DFT results

According to r²SCAN, RbIn2SbO6 (C2/m) has a G of 26 GPa and an elastic modulus of 68 GPa.

At the r2SCAN+U level, Cu$_{2}$NiCrO$_{4}$ (P2/m) shows a G of 53 GPa and an elastic modulus of 143 GPa.

At the r2SCAN+rVV10 level, CsAg$_{5}$TeS$_{2}$ (P4/mmm) shows a G of 17 GPa and an elastic modulus of 44 GPa.

According to r²SCAN, SrCrMoO$_{7}$ (C2/m) has a G of 13.2 GPa and an elastic modulus of 33 GPa.

At the r²SCAN level, Heusler Pd$_{2}$HfIn shows a G of 38 GPa and an elastic modulus of 107 GPa.

According to r²SCAN, Ti$_{4}$Ru$_{7}$Sn$_{4}$ (P-43m) has a G of 100 GPa and an elastic modulus of 257 GPa.

At the r2SCAN+rVV10 level, Mo3 Rb1 Te3 (P6_3/m) shows a G of 21 GPa and an elastic modulus of 52 GPa.

According to r²SCAN, monocalcium aluminate (P2$_{1}$/m) has a G of 83 GPa and an elastic modulus of 212 GPa.

According to r²SCAN, Sc$_{2}$RuZn$_{5}$ (Pn-3m) has a G of 26 GPa and an elastic modulus of 72 GPa.

At the r²SCAN level, Li3FeN2 (Ibam) shows a G of 75 GPa and an elastic modulus of 178 GPa.

According to r²SCAN, GdRu3Si2 (P6/mmm) has a G of 89 GPa and an elastic modulus of 231 GPa.

According to r²SCAN, η-Hf$_{3}$N$_{2}$ has a G of 151.5 GPa and an elastic modulus of 371 GPa.

At the r2SCAN+rVV10 level, Zn$_{5}$(ClO$_{4}$)(NO$_{3}$)$_{9}$ (P1) shows a G of 9 GPa and an elastic modulus of 21 GPa.

According to r²SCAN, mazorite (barium orthophosphate) has a G of 37 GPa and an elastic modulus of 97 GPa.

At the r²SCAN level, V4WGaC4 (P-6m2) shows a G of 179 GPa and an elastic modulus of 437 GPa.

At the r²SCAN level, TaIr$_{5}$P (P4/mmm) shows a G of 169 GPa and an elastic modulus of 431 GPa.

According to r²SCAN, strontium yttrium tantalate (C2/m) (treated as non-magnetic) has a G of 73 GPa and an elastic modulus of 189 GPa.

At the r2SCAN+U level, brannerite-type manganese metavanadate (C2/m) shows a G of 46 GPa and an elastic modulus of 117 GPa.

According to r²SCAN, TiCoZnAl4 (P4/mmm) has a G of 86 GPa and an elastic modulus of 210 GPa.

At the r²SCAN level, Pr$_{2}$Fe$_{3}$Co$_{6}$Si$_{9}$ (Cmmm) shows a G of 104 GPa and an elastic modulus of 259 GPa.

At the r²SCAN level, Ca$_{3}$GdSi$_{8}$ (P-4m2) shows a G of 45.1 GPa and an elastic modulus of 112 GPa.

At the r²SCAN level, EuNiGe (Pnma) shows a G of 21 GPa and an elastic modulus of 54 GPa.

According to r²SCAN, Na$_{2}$CuAs (Cmcm) has a G of 21 GPa and an elastic modulus of 52 GPa.

According to r2SCAN+rVV10, LiCuTe$_{2}$ (Cmc2$_{1}$) (treated as non-magnetic) has a G of 17 GPa and an elastic modulus of 44 GPa.